DFT results

When a nanosheet of Mn1 O6 Pd2 (P-31m) (1 layer) is calculated with r²SCAN+rVV10, the electron effective mass m* is 1.10 m0.

When Cl1 Eu1 H1 (P4/nmm) is calculated with PBEsol+SOC (remark: doubtful), the largest on-site spin moment is 6.599 μ_B and the maximum magnitude of the site-projected orbital moment is 0.130 μ_B.

We ran DFT (r2SCAN) on a neutral Ar interstitial in Nb6Mn3O11 (P-3m1) (40-atom cell) (remark: not the ground state) and found that its M_tot per cell is 30 μ_B and its largest on-site spin moment is 4.427 μ_B.

When Hf1 Ni12 Sb2 Zr1 (I4/mmm) is calculated with SevenNet-l3i5 (machine-learned potential), the bulk modulus B0 is 193 GPa.

When a thin (0001)-oriented layer of Cr3 N2 (about 7 Å thick, with P for the outermost N) is calculated with hybrid DFT (HSE06), the calculated band gap is 0.00 eV.

Experiment gives bulk ZnAs2 (P21/c) a band gap of 0.9 eV (298 K). We ran DFT (r2SCAN) on the (100) surface of ZnAs2 (P43212) (8.0 Å film) and found that its calculated band gap is 0.27 eV.

We ran hybrid DFT (HSE06) on the (10-11) surface of Ir2Pd3 (R-3m) (4.7 Å film) and found that its calculated band gap is 0.00 eV.

When N1 O2 Zr6 (Pnnm) is calculated with DFT-PBEsol, the atomic volume is 15.6 Å^3/atom.

When Hf5Pt3 (I4/mcm) is calculated with DFT (r2SCAN), the DOS within ~0.4 eV of EF is 0.956 states/eV per atom.

We ran hybrid DFT (HSE06) on the (11-20) surface of Hf2ZrN2 (R3m) (8.0 Å film) and found that its DOS within ~0.2 eV of EF is 0.423 states/eV per atom.

When a substitutional In impurity at the Al site in MoSi2-type Au2Al (1 in 9) is calculated with hybrid DFT (HSE06), the DOS within ~0.4 eV of EF is 0.208 states/eV per atom.

We ran hybrid DFT (HSE06) on C2 Cu2 N2 S1 Se1 (Pm) and found that its theoretical density is 3.140 g/cm3, its mean nearest-neighbour distance is 1.496 Å, its ⟨dNN⟩ for S is 1.666 Å and its ⟨dNN⟩ for Se is 1.818 Å.

We ran HISS on the cubic CaF2(311) surface (8.2 Å film) and found that its electron affinity χ is 1.09 eV.

We ran WC on the Co1 F6 Mg1 Sn1(11-20) surface (P312) (10.6 Å film) (remark: doubtful: it includes the strain energy of another functional's geometry) and found that its specific surface energy is 0.64 J/m^2.

When a substitutional Pb impurity at the In site (site 2 of 3) in In2 Pt3 (P63/mmc) (1 in 16) is calculated with DFT-PBEsol, the substitution energy E_sub is 1.02 eV.

We ran hybrid DFT (HSE06) on the (001) surface of IrBiTe (P213) (6.5 Å film) and found that its calculated direct band gap is 0.762 eV.

We ran HISS on the (110) surface of Pt4Pd5Zn (Pmmm) (9.0 Å film) and found that its calculated band gap is 0.00 eV.

We ran SevenNet-0 (machine-learned potential) on the (11-20) surface of NiAs-type TiSe (P63/mmc) (8.4 Å film) and found that its specific surface energy is 0.62 J/m^2.

When the (100) surface of FrK2CrO4 (I-42m) (6.4 Å film) is calculated with DFT (r2SCAN), the net magnetic moment μ is 0.12 Bohr magnetons per atom.

We ran GAM on Ca8 Mg1 Zn5 (Amm2) (remark: doubtful: it includes the strain energy of another functional's geometry) and found that its formation energy per atom is 0.01 eV per atom.

When the Ag1 In2 Sb1 Te2(010) surface (Cmc21) (11.8 Å film) is calculated with HISS, the calculated band gap is 1.48 eV.

We ran hybrid DFT (HSE06) on Sn4PbHgSe6 (C2/m) and found that its DOS within ~0.4 eV of EF is 0.144 states/eV per atom.

When the neutral H interstitial in Ir1 Mg1 O6 Zn2 (R3) (40-atom cell, from the pure elements) is calculated with MACE-MPA-0 (machine-learned potential), the defect formation enthalpy ΔHf is -1.34 eV.

When neutral antisite Sb on the Ga sublattice in Ga3 Ge2 O14 Pb3 Sb1 (P321) (46-atom cell) is calculated with hybrid DFT (HSE06), the calculated largest energy gap near the Fermi level is 3.756 eV and the calculated occupied-unoccupied gap is 3.756 eV.